Computed values

When Sr6NiRu2O12 [C2/m, No. 12] is calculated with r2SCAN+U, the average Bader charge of Sr is 1.60 e, the average Bader charge of Ni is 1.35 e, the average Bader charge of Ru is 2.08 e and the average Bader charge of O is -1.26 e.
When Sc4Pd3Cu [P4/mmm, No. 123] is calculated with r2SCAN, the C11 is 166 GPa, the C12 is 93.8 GPa, the C13 is 84.9 GPa, the C33 is 173 GPa, the C44 is 45.5 GPa and the C66 is 48.6 GPa.
We ran r2SCAN on Zr2CuP [Amm2, No. 38] and found that its formation enthalpy is -0.94 eV/atom.
When MgBeTe2 [Pmn21, No. 31] is calculated with r2SCAN+rVV10, the Pugh's ratio B/G is 2.11, the speed of longitudinal sound waves is 4.21 km/s, the shear sound velocity is 2.27 km/s, the mean sound speed is 2.53 km/s, the Debye temperature θD is 250 K and the minimum phonon thermal conductivity is 0.54 W m-1 K-1.
When Au3ScO6 [P-1, No. 2] is calculated with r2SCAN, the hole effective mass mh* at 6° to the [1−1−1] axis is 1.7 m0, the hole effective mass mh* at 16° to the [01−1] axis is 1.9 m0 and the hole band mass in a direction inclined at 22° to [100] is 3.4 m0.
We ran r2SCAN on Ra3Gd2MoO9 [P-3m1] and found that its energy above hull (E_hull) is 0.0 meV atom⁻¹, its E_coh is 5.98 eV/atom, its D_calc is 8.34 g/cm³ and its formation energy per atom including spin-orbit coupling is -3.068 eV/atom.
When Fe3Ni12Al [P4/mmm, No. 123] is calculated with r2SCAN, the Fe 3d orbital occupancy per atom is 6.6, the mean energy of the filled iron 3d states measured from the Fermi level is -3.79 eV, the Ni 3d orbital occupancy per atom is 8.8, the mean energy of the filled nickel 3d states measured from the Fermi level is -2.41 eV, the Al 3p orbital occupancy per atom is 2.5 and the mean energy of the filled aluminum 3p states measured from the Fermi level is -4.40 eV.
When FePd5P [P4/mmm, No. 123] is calculated with r2SCAN, the ρλ along the worst axis is 48.4 ×10⁻¹⁶ Ω m².
We ran r2SCAN on Sr2AgAu6Zn [C2/m] and found that its formation enthalpy is -0.47 eV/atom.
When BaAu2F12 [P-4m2, No. 115] is calculated with HSE06, the theoretical band-gap energy is 3.99 eV.
When Tl3Al7S12 [P21] is calculated with r2SCAN, the formation enthalpy is -1.16 eV/atom.
When Y3Pt12Al [P4/mmm] is calculated with r2SCAN, the shear modulus is 73.4 GPa, the E-modulus is 196 GPa, the transverse contraction ratio is 0.33, the D_calc is 16.5 g/cm³, the modulus of hydrostatic compression is 197 GPa and the A^U is 0.29.
We ran r2SCAN on Ti5TaC6 [C2/m] and found that its C11 is 554 GPa, its C12 is 136 GPa, its C13 is 137 GPa, its C22 is 555 GPa, its C23 is 139 GPa and its C33 is 551 GPa.
When Ce3Rh3Si2 [Pnma] is calculated with r2SCAN, the Ce 5d orbital occupancy per atom is 2.2, the mean energy of the filled cerium 5d states measured from the Fermi level is -2.38 eV, the Ce 4f orbital occupancy per atom is 1.1, the mean energy of the filled cerium 4f states measured from the Fermi level is -0.47 eV, the Rh 4d orbital occupancy per atom is 8.3 and the mean energy of the filled rhodium 4d states measured from the Fermi level is -2.79 eV.
We ran r2SCAN on Fe2NbGa [P4/mmm, No. 123] and found that its average interband dielectric loss factor ε″ over the 800–2500 nm band is 36.
We ran r2SCAN+rVV10 on PdSbTe [P21/c] and found that its Pd 4d orbital occupancy per atom is 9.2, its mean energy of the filled palladium 4d states measured from the Fermi level is -3.86 eV, its Sb 5s orbital occupancy per atom is 1.8, its mean energy of the filled antimony 5s states measured from the Fermi level is -9.45 eV, its Sb 5p orbital occupancy per atom is 3.1 and its mean energy of the filled antimony 5p states measured from the Fermi level is -3.61 eV.